DFT results

* α-quartz SiO$_{2}$, B–H complex (B$_\text{Si}$–H$_\text{i}$), charge -1, spin 1/2, about C1 symmetry, nucleus: O with 2 Si at 1.61 Å, 2.43 Å from the atom with the most spin: DD-PBE0 on HSE06 geometries (remark: this charge is never the stable one) isotropic hyperfine interaction with the oxygen-17 nucleus -13.2 MHz, A$_{dip}$(¹⁷O) (A∥ = A$_{iso}$ + 2A_dip) -3.59 MHz, ¹⁷O C$_{Q}$ -5.55 MHz, spin-up minus spin-down electron count in the atom's Voronoi cell 0.019 electrons
* gas-phase dissociative ionization e⁻ + GaHMeCl → GaHMe + Cl⁺ + 2 e⁻: B2GP-PLYP-D3(BJ)//ωB97X-D3(BJ) (remark: not checked against measurements) thermochemical threshold at 0 K 17.52 eV
* an O vacancy near the interface of amorphous SiO2 on amorphous InGaZnO4 (model 2), 5.7 Å into the amorphous SiO2 from interface 1, at a site bonded to 2 Si: HISS (remark: one site in one model; shallow levels aren't counted) stable charge state at the a-InGaZnO$_{4}$ VBM 2 e, stable charge state at the CBM of amorphous InGaZnO$_{4}$ 0.00 e
* the reaction CH3CH2CH2* → CH3CH2CH* + H* on Si-terminated tetragonal MoSi2(112): rev-vdW-DF2 (remark: not checked against measurements) reaction energy with each species adsorbed separately 0.39 eV
* gas-phase reaction Mo(CH2CHCH2)4 → Mo(CH2CHCH2)2(CH2CHCH) + CH3CHCH2: optB88-vdW//PBE0-D3(BJ) (remark: the same calculation in ωB97M-V missed its lab check on main-group barriers) one-step enthalpy of activation, 298 K 218.1 kJ/mol
* hexagonal Ni$_{5}$P$_{4}$ [P6$_{3}$mc, hexagonal]: rev-vdW-DF2 (remark: not checked against measurements) enthalpy of formation at 298 K from solid Ni and black phosphorus (harmonic approximation) -0.489 eV per atom
* surface decomposition of AlHI$_{2}$* to AlHI* + I* on the Al termination of Al$_{3}$Ta(110): rev-vdW-DF2 (remark: this method puts whole depositions too far uphill) reaction energy with each species adsorbed separately 0.51 eV
* reaction Si2H6* → SiH3SiH2* + H* on Si-terminated CoSi2(111) precovered with 5.4 SiCl per nm², surface cell area 1.12 nm²: optB88-vdW//rev-vdW-DF2 (remark: the same calculation in rev-vdW-DF2 missed its lab check on clean surfaces' barriers; the clean surface's value is doubtful; it binds differently on the clean surface) change in transition-state energy from the clean surface, with both energies relative to the gas 0.59 eV
* Ru(0001) with adsorbed TiF$_{4}$ and no other surface species or termination layer, molecular adsorbate, areal density 0.99 nm⁻²: r²SCAN+rVV10 substrate deformation energy E$_{def}$,sub 0.13 eV, deformation energy of the adsorbate 2.89 eV, adsorbate-surface interaction energy E$_{int}$ at the adsorbed geometry -4.36 eV, dispersion component of the adsorption energy from the nonlocal correlation functional -0.44 eV, change in zero-point vibrational energy on adsorption 0.01 eV, largest harmonic wavenumber of the adsorbed species 734 cm-1
* anion dissociation (CHBrI$_{2}$⁻ → CHI$_{2}$ + Br⁻, gas phase): ωB97M-V//ωB97X-D3(BJ) (remark: not checked against measurements) dissociation energy at 0 K 0.63 eV
* InGaZnO4 (R3m) with Y on 25% of the In sites (3.1×10²¹ cm⁻³), crystal with Ga and Zn in separate layers, periodic array of neutral dopants, at the undoped r2SCAN lattice, no spin-orbit coupling: LAK on r²SCAN geometries (remark: not checked against measurements) folding-corrected conduction band slope dE/dk relative to the undoped band's, at the energy one electron per dopant would fill up to 1, unfolded CB spectral weight at E$_{F}$ assuming 1 e⁻ per dopant 92 %, projection of the conduction band onto Y atoms at the Fermi energy for one electron per dopant atom 1.8 %, pre-doping CB weight on the replaced atom at E$_{F}$ for 1 e⁻ per dopant 5.9 %
* yttrium substituted on the hafnium site at the 180° domain wall on (100) in ferroelectric Pca2_1 HfO$_{2}$, with the tetragonal pattern reversed and the polar layers in register, charge -1, defect at (0, 0, 0) of the non-polar parent's cell, one defect per 51 Å² of wall, wall moving with oxygen crossing the cation plane: HSE06 on r²SCAN+rVV10 geometries (remark: not checked against measurements) DW migration barrier, defect-free, same wall area 0.097 eV
* the reaction TiF2* → TiF* + F* on N/Ti-terminated TiN(100): r²SCAN+rVV10//rev-vdW-DF2 (remark: this method puts whole depositions too far uphill) reaction energy with each species adsorbed separately 1.62 eV
* Si–Si bond oxidation by H$_{2}$O$_{2}$ in water (SiH$_{2}$(OH)-Si(GeH$_{3}$)$_{3}$ cluster model of SiGe), 3 additional explicit water molecules, 1 M etchant, stepwise oxidation: ωB97M-V/C-PCM//B3LYP-D4 (remark: this method missed its lab check) ΔG(separated reactants → reactant complex) at 25 °C 30.2 kJ/mol, free energy of intermediate 1 (adduct) at 25 °C with respect to the separated reactants 86.7 kJ/mol, Gibbs free energy change from the separated reactants to the second intermediate, an adduct, at 25 °C 43.4 kJ/mol, Gibbs energy of the third transition state relative to the separated reactants (Si-O forms, Si-Si breaks, O-O breaks and 2 H transfers, 25 °C) 93.4 kJ/mol, Gibbs energy ΔG of the post-reactive complex relative to the reactants at infinite separation (25 °C) -477.2 kJ/mol
* amorphous Ta2O5, one He atom, at one cell's lowest site, centred 2.62 Å from the nearest atom of the undisturbed glass, closest contact He to O 2.65 Å: PBE0-D3(BJ) on r²SCAN+rVV10 geometries (remark: not checked against measurements; a learned potential made the glass) E$_{sol}$ (vs. free gas, < 0 if bound) -0.01 eV
* reaction cyclo[C(CH2CH3)CH2CH2CHCH]* → EtCpH* + H* on Mo(110), EtCpH: 1-ethylcyclopentadiene: harmonic transition-state theory on RPBE//rev-vdW-DF2 log10 of the rate constant of the forward reaction in s⁻¹ at 200 °C 11.8, log10 of the rate constant of the forward reaction in s⁻¹ at 300 °C 12.0, log10 of the rate constant of the forward reaction in s⁻¹ at 400 °C 12.2, log₁₀(k_−1/s⁻¹), reverse step, per site with θ = 1 for each reacting adsorbate, T = 300 °C 7.0
* tetragonal Os$_{2}$Al$_{3}$ [I4/mmm, tetragonal], Cl substituting for Os in an off-center position: DFT-PBEsol (remark: not checked against measurements) formation energy above that of the most favorable Cl site, at the Os-rich extreme where the formation energy of a native defect falls to zero 2.04 eV, formation energy above that of the most favorable Cl site, at the Al-rich extreme where the formation energy of a native defect falls to zero 0.00 eV, formation energy relative to the most stable Cl site, at the midpoint of the chemical potential range 0.67 eV
* the aqueous cleavage of the Si-N bond of Si(OH)2-NH in the ring Si(OH)2NH(SiH2NH)2 (a cluster model of silicon nitride) by HF2⁻, 3 further explicit waters, etchant at 1 mol/L, associative path: LC-ωPBE-D3(BJ)/SMD//B3LYP-D4 (remark: this method missed its lab check; ωB97M-V's Si-N barriers are far below those from measured etch rates) overall free-energy barrier ΔG‡ (25 °C, largest climb from the reactants or any earlier minimum) 63.5 kJ/mol, log10(k$_{Eyring}$/s⁻¹) per bond at 25 °C with 1 mol/L etchant 1.7
* Br atom elimination upon electron attachment to isolated GaBr$_{3}$(C$_{2}$H$_{4}$) yielding GaBr$_{2}$(C$_{2}$H$_{4}$)⁻ as fragments held weakly together: CCSD(T)//ωB97X-D3(BJ) (remark: not checked against measurements) thermochemical threshold at 0 K 0.59 eV
* 4H-SiC, Sc–C complex (Sc$_\text{Si}$–C$_\text{i}$), 4H polytype, charge -2, Cs symmetry, local vibrational mode: the 3rd highest of 3, in a phonon gap: PBEsol at r²SCAN's lattice (remark: its lab check passed, but had no case like this) ω$_{harm}$ 648 cm-1
* the gas-phase dissociation NSi2H6 → SiH3N + SiH3, parent molecule: disilylaminyl radical: PBE0-D3(BJ)//ωB97X-D3(BJ) (remark: not checked against measurements) bond strength (BDE, 0 K) 3.94 eV
* gas-phase dissociation ZnMe(dmp) → ZnMe + dmp, dmp: 3-dimethylaminopropyl: r²SCAN-D4//ωB97X-D3(BJ) (remark: not checked against measurements) bond strength (BDE, 0 K) 3.11 eV
* gaseous CClBr2I, name: dibromochloroiodomethane: ωB97X-D3(BJ) Hirshfeld atomic charge of C -0.04 e, Hirshfeld atomic charge of Cl -0.01 e, Hirshfeld atomic charge of each Br 0.00 e, Hirshfeld atomic charge of I 0.04 e
* ReF$_{6}$ + Al(CH$_{3}$)$_{3}$ → Re(CH$_{3}$)F$_{5}$ + Al(CH$_{3}$)$_{2}$F (gas-phase ligand exchange): transition-state theory with Eckart tunneling on r²SCAN-D4//ωB97X-D3(BJ) (remark: not checked against measurements; strong spin-orbit coupling is left out) base-10 logarithm of the limiting high-pressure rate constant k$_{∞}$ in cm³ molecule⁻¹ s⁻¹ at 100 °C -16.1, base-10 logarithm of the limiting high-pressure rate constant k$_{∞}$ in cm³ molecule⁻¹ s⁻¹ at 200 °C -15.8, base-10 logarithm of the limiting high-pressure rate constant k$_{∞}$ in cm³ molecule⁻¹ s⁻¹ at 300 °C -15.6, base-10 logarithm of the limiting high-pressure rate constant k$_{∞}$ in cm³ molecule⁻¹ s⁻¹ at 400 °C -15.5